At the r2SCAN level, the N self-interstitial in HfN4Ti2 (Cmcm) shows a N binding energy (one added atom) of -3.10 eV, a V(host + one N atom) − V(host) of 8.8 Å³ and a net spin moment change of the simulation cell after inserting one nitrogen atom of 0.00 Bohr magnetons. According to r2SCAN, interstitial N in α-O7Sr2V2 has a N binding energy (one added atom) of -3.01 eV, a V(host + one N atom) − V(host) of 9.6 Å³ and a net spin moment change of the simulation cell after inserting one nitrogen atom of 1 Bohr magnetons. According to r2SCAN+rVV10, interstitial N in BeCd3Se4 (P-43m) has a N binding energy (one added atom) of -2.97 eV, a V(host + one N atom) − V(host) of 13.2 Å³ and a net spin moment change of the simulation cell after inserting one nitrogen atom of 1 Bohr magnetons. At the r2SCAN level, interstitial N in Hf5Si4 (P4_12_12) shows a N binding energy (one added atom) of 1.33 eV, a V(host + one N atom) − V(host) of 5.6 Å³ and a net spin moment change of the simulation cell after inserting one nitrogen atom of 0.00 Bohr magnetons. At the r2SCAN+rVV10 level, interstitial N in ordered Hg0.5Cd0.5Te0.5Se0.5 (R3m) shows a N binding energy (one added atom) of -3.35 eV and a V(host + one N atom) − V(host) of 8.3 Å³. According to r2SCAN, interstitial N in MnNi15Zn4 (P4/mmm) has a N binding energy (one added atom) of 0.39 eV, a V(host + one N atom) − V(host) of 6.9 Å³ and a net spin moment change of the simulation cell after inserting one nitrogen atom of -2.75 Bohr magnetons. According to r2SCAN, interstitial N in NiGe2 (Cmce) has a N binding energy (one added atom) of -1.57 eV, a V(host + one N atom) − V(host) of 11.1 Å³ and a net spin moment change of the simulation cell after inserting one nitrogen atom of 0.00 Bohr magnetons. At the r2SCAN+rVV10 level, interstitial N in ordered CdTe0.25Se0.75 (P-43m) shows a N binding energy (one added atom) of -3.32 eV, a V(host + one N atom) − V(host) of 10.5 Å³ and a net spin moment change of the simulation cell after inserting one nitrogen atom of 1 Bohr magnetons.